Computed values

Q: What does WC give for the Nb-Pd compound Nb2Pd3 [Fmmm, orthorhombic]?
A: The average DOS within approximately ±0.4 eV of the Fermi level is 0.753 states/eV per atom.

Task: estimate the HISS result for the Cu-Pd-Ag compound CuPd15Ag20 [Cm, monoclinic].
Answer: average DOS within approximately ±0.4 eV of the Fermi level 0.203 states/eV per atom

Q: What does r2SCAN give for indium sulfide (In3S4) [I4_1/amd, tetragonal]?
A: The average DOS within approximately ±0.4 eV of the Fermi level is 0.329 states/eV per atom.

Task: estimate the PBEsol result for a W substitutional on Nb in nickel niobium phosphide (NiNbP2) [P6_3/mmc, hexagonal] (1 in every 8 substituted).
Answer: average DOS within approximately ±0.4 eV of the Fermi level 0.378 states/eV per atom

Q: What does HSE12s give for hafnium zirconium titanium telluride (HfZrTiTe6) [P3m1, trigonal]?
A: The average DOS within approximately ±0.4 eV of the Fermi level is 0.206 states/eV per atom.

Q: What does r²SCAN+D4 give for neutral antisite B on the Al sublattice in magnesium aluminum boride (Mg3AlB8) [P6/mmm, hexagonal] (calculated in a cell of 48 atoms)?
A: The average DOS within approximately ±0.4 eV of the Fermi level is 0.188 states/eV per atom.

Q: What does HSE06 give for a Cd substitutional on Mg in magnesium zirconium nitride (MgZr2N3) [Pnma, orthorhombic] (1 in every 8 substituted)?
A: The average DOS within approximately ±0.4 eV of the Fermi level is 0.138 states/eV per atom.

Task: estimate the PBEsol result for Ni4InSn6 [I-42m].
Answer: average DOS within approximately ±0.4 eV of the Fermi level 0.524 states/eV per atom

Task: estimate the BEEF-vdW result for the Mg-Hf-Ni-Zn compound MgHfNiZn [F-43m, cubic].
Answer: average DOS within approximately ±0.4 eV of the Fermi level 0.552 states/eV per atom

Q: What does HSEsol give for a neutral C monovacancy in magnesium yttrium carbide (MgY3C) [Pm-3m, cubic] (calculated in a cell of 40 atoms)?
A: The average DOS within approximately ±0.4 eV of the Fermi level is 0.764 states/eV per atom.

Task: estimate the PBEsol result for the La-Co-Ni-Bi compound La9Co2NiBi3 [P-3m1, trigonal].
Answer: average DOS within approximately ±0.4 eV of the Fermi level 0.970 states/eV per atom and E_mix (ref. La3CoBi and La3NiBi, both Pm-3m) -1.974 meV atom⁻¹

Q: What does r2SCAN give for a neutral Pd vacancy in La2PdCu3 [Fmmm] (36-atom cell)?
A: The average DOS within approximately ±0.4 eV of the Fermi level is 0.610 states/eV per atom.

Task: estimate the r2SCAN result for neutral C in an interstitial position in titanium copper selenide (Ti4CuSe8) [I-4m2, tetragonal] (calculated in a cell of 26 atoms).
Answer: average DOS within approximately ±0.4 eV of the Fermi level 0.244 states/eV per atom

Q: What does TASK give for the La-Ga-Al compound La4Ga2Al [R-3m, rhombohedral]?
A: The average DOS within approximately ±0.4 eV of the Fermi level is 0.785 states/eV per atom.

Task: estimate the PBEsol result for neutral antisite As on the Se sublattice (site 1 of 2) in AuY4AsSe2 [P2/m, monoclinic] (calculated in a cell of 32 atoms).
Answer: average DOS within approximately ±0.4 eV of the Fermi level 0.516 states/eV per atom

Task: estimate the r2SCAN result for the Ca-Ta-Ni-Pd compound CaTaNi4Pd2 [P-4m2, tetragonal].
Answer: average DOS within approximately ±0.4 eV of the Fermi level 0.779 states/eV per atom and E_mix (ref. CaTaPd6 and CaTaNi6, both P4/mmm) 32.02 meV atom⁻¹